formula, symmetry, system, method, calculated energy band gap [eV]
Au5Cu4Ge, P4/mmm, -, HSE06, 0.00
ordered W0.5Mo0.5, Amm2, "(010) surface, 6.7 Å thick film", HSE06, 0.00